At the PET-OMat, on slabs that it relaxed and DFT didn't level, SrLa2S2F4 (space group I4/mmm) shows a ⟨γ⟩_Wulff (MLIP-only slab relaxation) of 0.52 J/m², an area fraction of the dominant facet family in the Wulff shape (slabs relaxed by MLIP only) of 28 %, a flatness of the equilibrium crystal shape from slabs relaxed only with a machine-learned interatomic potential of 1.13, an elongation ratio of the Wulff construction (ML-potential-relaxed slabs, no DFT relaxation) of 1 and a sphericity Ψ of the Wulff construction from MLIP-relaxed slabs without DFT relaxation of 0.95.
At the PET-OMat, on slabs that it relaxed and DFT didn't level, KAuF4 (space group I4/mcm) (face: (0 0 1)) shows a ⟨γ⟩_Wulff (MLIP-only slab relaxation) of 0.18 J/m², an area fraction of the dominant facet family in the Wulff shape (slabs relaxed by MLIP only) of 50 %, a flatness of the equilibrium crystal shape from slabs relaxed only with a machine-learned interatomic potential of 1, an elongation ratio of the Wulff construction (ML-potential-relaxed slabs, no DFT relaxation) of 1.23, a sphericity Ψ of the Wulff construction from MLIP-relaxed slabs without DFT relaxation of 0.90 and a {001} area fraction of the Wulff shape (slabs relaxed by MLIP only) of 15 %.
At the PET-OMat, on slabs that it relaxed and DFT didn't level, HfTiNi2P2 (space group Pmn21, orthorhombic) (face: (1 2 0)) shows a ⟨γ⟩_Wulff (MLIP-only slab relaxation) of 1.64 J/m², an area fraction of the dominant facet family in the Wulff shape (slabs relaxed by MLIP only) of 40 %, a flatness of the equilibrium crystal shape from slabs relaxed only with a machine-learned interatomic potential of 1.04, an elongation ratio of the Wulff construction (ML-potential-relaxed slabs, no DFT relaxation) of 1.08, a sphericity Ψ of the Wulff construction from MLIP-relaxed slabs without DFT relaxation of 0.93 and a {120} area fraction of the Wulff shape (slabs relaxed by MLIP only) of 40 %.
At the PET-OMat, on slabs that it relaxed and DFT didn't level, double perovskite Ba2ScTaO6 shows a ⟨γ⟩_Wulff (MLIP-only slab relaxation) of 1.08 J/m², an area fraction of the dominant facet family in the Wulff shape (slabs relaxed by MLIP only) of 34 %, a flatness of the equilibrium crystal shape from slabs relaxed only with a machine-learned interatomic potential of 1, an elongation ratio of the Wulff construction (ML-potential-relaxed slabs, no DFT relaxation) of 1 and a sphericity Ψ of the Wulff construction from MLIP-relaxed slabs without DFT relaxation of 0.96.
At the PET-OMat, on slabs that it relaxed and DFT didn't level, GdAlSi (space group P-6m2, hexagonal) (face: (0 0 1)) shows a ⟨γ⟩_Wulff (MLIP-only slab relaxation) of 0.88 J/m², an area fraction of the dominant facet family in the Wulff shape (slabs relaxed by MLIP only) of 53 %, a flatness of the equilibrium crystal shape from slabs relaxed only with a machine-learned interatomic potential of 1, an elongation ratio of the Wulff construction (ML-potential-relaxed slabs, no DFT relaxation) of 1.13, a sphericity Ψ of the Wulff construction from MLIP-relaxed slabs without DFT relaxation of 0.94 and a {001} area fraction of the Wulff shape (slabs relaxed by MLIP only) of 6 %.